crystal; case; theory; remark; reactive adsorption energy E_ads vs. gas-phase adsorbate (more negative = stronger binding) [eV]
TaCl5 adsorbed on dehydrated a-SiO2 with strained, exposed Si sites and a free OH density of 1.4 nm⁻²; coverage 0.69 per nm², reacted: its Ta on 1 O, 1 of its Cl on 1 Si, inserted into a surface bond, and in the surface 1 Si-O bond opened; RPBE-D3//r2SCAN+rVV10; "the same calculation in r2SCAN+rVV10 missed its lab check; one small patch, and a learned potential made the glass; the surface is metastable, as it has a lower form; other products may be lower"; -1.76
H2O2 adsorbed on bare Si(100), with buckled dimers (p(2×2)); coverage 0.85 per nm², reacted: split into 2 × OH (on Si), 1 O-O bond opened; r2SCAN+rVV10; "this method missed its lab check; other products may be lower"; -6.98